Simulation summary

Ti$_3$IrN in No. 63, (110) slab by PBEsol -> surface energy γ 2.57 J/m²
LaPt2GaSi in P4/nmm, (201) surface by r2SCAN -> surface energy γ 1.24 J/m²
NaTlS$_3$ in No. 8, (001) slab by r2SCAN+rVV10 (remark: may be polar) -> surface energy γ 0.30 J/m²
RbInBr$_2$ in No. 166, (0001) slab by r2SCAN+rVV10 (remark: perhaps lowered by a distortion) -> surface energy γ 0.14 J/m²
Bi4GeTe7 in P-3m1, (10-13) surface by r2SCAN+rVV10 -> surface energy γ 0.44 J/m²
Sc$_2$C in No. 164, (01-13) slab by r2SCAN -> surface energy γ 1.20 J/m²
Th$_4$Ge$_3$N$_2$ in No. 12, (31-1) slab by r2SCAN -> surface energy γ 0.94 J/m²
Ir$_4$ZnAl$_3$ in No. 47, (021) slab by r2SCAN -> surface energy γ 2.58 J/m²
Cs$_2$AgF$_6$ in No. 139, (213) slab by r2SCAN -> surface energy γ 0.14 J/m²
SrAlIO$_6$ in No. 163, (0001) slab by r2SCAN (remark: may be polar) -> surface energy γ 2.29 J/m²
V$_4$GaC$_2$ in No. 194, (20-21) slab by r2SCAN -> surface energy γ 2.54 J/m²
Sc5Se2 in C2/c, (311) surface by r2SCAN -> surface energy γ 1.05 J/m²